Cd2CuTlSb2S6 [I-42m], temperature: 300
functional: Boltzmann equation in PET-MAD, on a structure that the potential relaxed and DFT didn't
average κL at room temperature (MLIP, BTE): 0.48 W/mK
lattice contribution to the thermal conductivity at room temperature, maximum over all directions (Boltzmann transport, machine-learnt potential): 0.50 W/mK
LTC in the most thermally resistive direction at room temperature from the phonon Boltzmann equation with MLIP force constants: 0.42 W/mK
max/min LTC anisotropy at room temperature (MLIP-BTE): 1.19
isotropic average of κl at room temperature in the absence of isotopic disorder (MLFF-based Boltzmann transport calculation): 0.48 W/mK
average phonon broadening relative to mode frequency at room temperature from the BTE with a machine-learning force field: 3.68 %

InMg23Sr6 [Fm-3m], (111) face
functional: r2SCAN
surface energy σ: 0.67 J m⁻²

MgSb2Te4 [R-3m], temperature: 600, bands: hse06, carriers: holes, doping: 19
functional: phonons at Γ and the response to a field (r2SCAN+rVV10)
static dielectric constant εs (AMSET input): 72.3
effective energy of the polar optical phonons: 19 meV

CdCuKTe2 [Pnma]
functional: HSE06
calculated band gap: 1.27 eV

Mo2As [P4/nmm]
functional: r2SCAN
net magnetization: 0.00 μB/atom

Bi3Ga3InAs [R3m]
functional: Meep, on r2SCAN
extinction ratio of the wire-grid polariser at a wavelength of 365 nm: 50.3 dB
TM transmittance of the wire-grid polarizer at 365 nm: 60 %

V4RhCr3Ca8O24 [P-1]
functional: r2SCAN
shear modulus: 103 GPa
elastic modulus: 262 GPa

TaTiLuO6 [Pna2_1]
functional: Meep, on r2SCAN with the gap of HSE06
extinction ratio of the wire-grid polariser at a wavelength of 193 nm: 31.9 dB
TM transmittance of the wire-grid polarizer at 193 nm: 26 %

MgGe3P2 [I-4m2]
functional: r2SCAN
bulk modulus B: 70 GPa

Na3KSi8 [P6/mmm]
functional: r2SCAN, from the optical spectrum
free-carrier plasma energy: 4.95 eV

VNi7O8 [Fm-3m], (100) face
functional: r2SCAN+U
surface energy σ: 1.14 J m⁻²

NbN [P-62m], (11-21) face
functional: r2SCAN
surface energy σ: 2.72 J m⁻²